Crystal, Space group, Case, Method, Average volume per atom [Å3/atom]
ordered Ta0.2Nb0.8N, Cm, (001) in-plane biaxial strain of -1.5%, r2SCAN meta-GGA, 10.6